CaSrSTe (11-20) (space group R3m, #160), 8.8 Å thick / PW91 / electron affinity: 1.83 eV
Zn3CdMg2S6 (space group P3m1, #156), neutral magnesium on the zinc site (MgZn) (site 1 of 3), 36-atom supercell / DFT (LDA) / mean outward shift of the defect site's first shell of neighbours: 0.093 Å / largest shift of a host atom: 0.103 Å
InSc5N6 (010) (space group C2/m, #12), 4.8 Å thick / DFT-PBE / surface energy: 2.95 J/m2
AlInCu2O4 (space group P-3m1, #164) / MACE-MPA-0+D3(BJ) (machine-learned potential) / volume: 11.9 Å³/atom
PdNa2C2 (11-20) (space group P-3m1, #164), 8.9 Å thick / r2SCAN+rVV10 (remark: doubtful: it includes the strain energy of another functional's geometry) / surface energy: 0.58 J/m2
Si6Ge5Sn (space group P3m1, #156) / DFT-PBE / shear modulus (Hill average): 45.93 GPa / Young's modulus (Hill average): 112.5 GPa / elastic constant C11: 130.9 GPa / elastic constant C12: 39.96 GPa / elastic constant C13: 30.92 GPa
fcc elemental rhodium (001), 5.7 Å thick / MEAM (force field) / surface energy: 2.91 J/m2
KCs3F4 (space group Pm-3m, #221) / DFT-r2SCAN (remark: doubtful: the cell and its end members may not have kept one structure) / energy of mixing from CsF and KF in the Fm-3m structure: 41.09 meV/atom
LiNaCs4Sb2Cl12 (space group I4/mmm, #139) / DFT-PBEsol / volume: 29.7 Å³/atom
BiGaZnNi (11-20) (space group P3m1, #156), 6.1 Å thick / DFT (LDA) / mean distance to the nearest neighbour: 2.418 Å / distance between the film's outermost nuclei: 4.778 Å / shortest distance between two atoms: 2.313 Å
Pt2S2SeTe (010) (space group Cm, #8), 5.6 Å thick / DFT (LDA) / surface energy: 1.12 J/m2
matlockite-type BaFCl (100) (space group P4/nmm, #129), 6.6 Å thick / rev-vdW-DF2 / calculated smallest direct gap: 4.507 eV
ZrTaC2 (space group P4/mmm) / MACE-MPA-0 (machine-learned potential) / volume: 12.1 Å³/atom
Zn2CdS3 (space group P3m1, #156), neutral vacancy on the sulfur sublattice (VS) (site 6 of 6), 36-atom supercell / HSE06@PBE / calculated widest gap near the Fermi level: 2.147 eV / calculated gap between filled and empty levels: 2.147 eV
Sb2Se2Te, neutral vacancy on the selenium sublattice (VSe) in a sheet, 35-atom supercell, elemental reference states / SevenNet-l3i5 (machine-learned potential) / formation energy: 0.66 eV
Ta3NbC4 (space group I4/mmm) / DFT-r2SCAN / lattice constant a: 4.467 Å / lattice constant c: 8.956 Å
Ga3In2PAs4 (space group Cm, #8), silicon replacing gallium (SiGa) (site 2 of 3), 1 out of 9 / DFT (LDA) (remark: doubtful: it includes the strain energy of another functional's geometry) / substitution energy: 1.13 eV
Cd2SeTe (space group P3m1), (11-20) surface, 8.8 Å film / DFT (LDA) / electron affinity: 4.24 eV
iron trigallide (001) (space group P42/mnm, #136), 16.2 Å thick / DFT-PBEsol / net magnetic moment: 0.11 μB/atom
SnSSe (space group P2/m), I substituting for Se, 1 in 8 / r2SCAN+D3(BJ) / lattice constant a: 6.295 Å / lattice constant b: 3.754 Å / lattice constant c: 6.533 Å / mean distance from the doped site to its 3 nearest neighbours: 3.037 Å / change in volume per atom: 4.098 %
Mo2WTaSe8 (space group Pmm2, #25), neutral tantalum on the molybdenum site (TaMo) (site 2 of 2), 24-atom supercell, elemental reference states / DFT-PBE (remark: doubtful: it includes the strain energy of another functional's geometry) / formation energy: -0.23 eV
Zn2GeS4 (101) (space group I-42m, #121), 9.3 Å thick / DFT-PBE / ionization energy: 5.97 eV
antiperovskite Sc3AlC (space group Pm-3m) / revTPSS / density of states within about 0.4 eV of the Fermi level: 0.386 states/eV per atom
epsilon-Ag3Sn (space group Pmmn), (100) surface, 9.8 Å film / PBE+D3 / density of states within about 0.2 eV of the Fermi level: 0.255 states/eV per atom
YCI (space group C2/m, #12), sheet, layer count 1 / DFT-r2SCAN / density of states within about 0.2 eV of the Fermi level: 0.298 states/eV per atom
TiHfPbCaO6 (space group Pm, #6) / DFT-PBEsol / volume: 13.0 Å³/atom
Mo2SSe3 (space group P3m1, #156), neutral hydrogen interstitial defect (H_i), 24-atom supercell / DFT (LDA) / calculated widest gap near the Fermi level: 0.371 eV / calculated gap between filled and empty levels: 0.000 eV
Sn2ZrGeSi4O16 (space group Fmmm) / MACE-MPA-0 (machine-learned potential) / shear modulus (Hill average): 114.9 GPa / Young's modulus (Hill average): 292.4 GPa / highest zone-centre vibration of the computed cell: 903.9 cm⁻¹ / Poisson's ratio (Hill average): 0.272 / longitudinal speed of sound in a polycrystal: 8.347 km/s / transverse speed of sound in a polycrystal: 4.670 km/s
lithium niobite (LiNbO2), (11-20) slab, 5.8 Å thick / SevenNet-l3i5 (machine-learned potential) / surface energy: 1.78 J/m2
MoTaN2 (space group P3m1, #156), carbon replacing nitrogen (CN) (site 4 of 4), doped with 25% carbon / RPBE / density of states within about 0.4 eV of the Fermi level: 0.350 states/eV per atom
Ga3Al2ScAs6 (space group P31m, #157) / DFT-PBE / hole mass (harmonic mean over directions): 0.251 m_e / energy of mixing from AlGaAs2 and ScGaAs2 in the P3m1 structure: 7.321 meV/atom
CrIBr2, sheet / DFT-r2SCAN / electron affinity: 4.53 eV